Computed values

Pt6Cu5Sn in Cmmm; r²SCAN; D(EF) with spin-orbit interaction: 0.44 per eV per atom